DFT results

Bi2GeO4F2 in I4/mmm was studied in DFT-PBE, where its formation energy equals -1.58 eV per atom. V2AcCaO6 in Pmc21 was studied in DFT (r2SCAN), where its formation energy equals -3.15 eV per atom. PtBrCl in P-1 was studied in r²SCAN+rVV10, where its formation energy equals -0.42 eV per atom. Within DFT (r2SCAN), La5CuCd4 in P4/mmm is found to have a formation energy of -0.32 eV per atom. As measured, AgI (phase not stated) has a formation enthalpy of -61.8 kJ/mol (298 K). AgI in Cmcm was studied in r²SCAN+rVV10, where its formation energy equals -0.18 eV per atom. MgMnCrO4 in C2/c was studied in r²SCAN+U, where its formation energy equals -2.47 eV per atom. Ce2RhPt4Si3 in Ibam was studied in DFT (r2SCAN), where its formation energy equals -1.15 eV per atom. Within r²SCAN+D4, (C4H6O4)(Br2) in P-1 is found to have a formation energy of -0.51 eV per atom. Co7Nb2 in Fmmm was studied in DFT (r2SCAN), where its formation energy equals -0.05 eV per atom. Sr2FeOsO6 in P4/mmm was studied in r²SCAN+U, where its formation energy equals -2.26 eV per atom. Within DFT (r2SCAN), Fe2CuNaO4 in P21 is found to have a formation energy of -1.46 eV per atom. Within r²SCAN+rVV10, Ga3ZnPdGd in Cmcm is found to have a formation energy of -0.60 eV per atom. Sn2La3Si in Cmcm was studied in DFT (r2SCAN), where its formation energy equals -0.85 eV per atom. Mo2ScTlO8 in P-3m1 was studied in DFT (r2SCAN), where its formation energy equals -2.39 eV per atom. AlLi2NaH6 in Pc was studied in DFT (r2SCAN), where its formation energy equals -0.30 eV per atom. Within DFT (r2SCAN), Ni5ThH6 in P3m1 is found to have a formation energy of -0.24 eV per atom. Within DFT (r2SCAN), W in Im-3m is found to have a formation energy of 0.00 eV per atom. Within DFT-PBE, Cr2Na2GeO6 in C2 is found to have a formation energy of -1.86 eV per atom. Within DFT (r2SCAN), PtAgF6 in P-1 is found to have a formation energy of -1.47 eV per atom. Within r²SCAN+rVV10, Cs4IO(IO3)3 in P1 is found to have a formation energy of -1.08 eV per atom. Within DFT (r2SCAN), ZrTa2CoB6 in Amm2 is found to have a formation energy of -0.70 eV per atom. SrB2C2 in I4/mcm was studied in DFT (r2SCAN), where its formation energy equals -0.38 eV per atom. Be2Os2Th in I4/mmm was studied in DFT-PBEsol, where its formation energy equals -0.16 eV per atom. Fe6VGe6 in P6/mmm was studied in DFT-PBE, where its formation energy equals -0.13 eV per atom.